First-principles data

| Compound | System | Method | Remark | Result |
|---|---|---|---|---|
| uncovered (0001) face of cobalt | C atom (in CH3; bonded to 3 H, and to 3 Co of the surface) of the adsorbed product of the step InMe3 → InMe2* + Me*, coverage 1.19 per nm² | r2SCAN ΔSCF on r2SCAN+rVV10 geometries | its lab check passed, but had no case like this; the product may have lower forms | core-level C 1s binding energy (from the Fermi level, calibrated to one measured line) 283.74 eV |
| AlN(10$\bar{1}$0) surface with each top-layer Al capped by one NH$_{2}$ and each top-layer N by one H | band of the symmetric N-H stretch of NH2 bonded to Al and Hf (one mode per cell) at the reacting site before the step N-H* + N-Hf(NH2)3* → (N)2Hf(NH2)2* + NH3 (earlier: HfCl4 binds at N-H and loses Cl as HCl, then NH3 replaces the grafted group's Cl with NH2, releasing HCl (three times)), 0.9 nm² cell | GGA-PBEsol | not checked against measurements; another conformer than in r2SCAN+rVV10 | infrared intensity (per cell, field normal to the surface) 2.1 km/mol |